{"formula": "a-Si0.84B0.1Ba0.06O0.451N0.959", "xc": "r2SCAN+rVV10", "remark": "a learned potential made the glass", "longitudinal wave velocity [km s⁻¹]": 7.85, "shear wave speed [km s⁻¹]": 4.52}
{"formula": "a-(SiO2)0.675(B2O3)0.258(P2O5)0.066", "xc": "r2SCAN+rVV10", "remark": "a learned potential made the glass", "longitudinal wave velocity [km s⁻¹]": 4.93, "shear wave speed [km s⁻¹]": 2.91}